{"compound": "B4 ZnO with 4.17% Se occupancy of the anion site", "system": "stress-free, Zn48O46Se2 cell, single domain", "method": "GGA-PBEsol", "remark": "not checked against measurements", "C11 [GPa]": 194, "C12 [GPa]": 117, "C13 [GPa]": 104, "C33 [GPa]": 212, "C44 [GPa]": 35}
{"compound": "Pca2₁ HfO2 with 6.25% La on cation sites, compensated by vacancies on 1.56% of O sites", "system": "(111) film at 0% biaxial strain, one quasi-random Hf30La2O63 cell, single domain, axis 1 the long one and 3 along the polarization as counted from fluorite", "method": "r²SCAN", "remark": "not checked against measurements", "C11 [GPa]": 343, "C22 [GPa]": 375, "C33 [GPa]": 380, "C23 [GPa]": 125, "C13 [GPa]": 103, "C12 [GPa]": 131}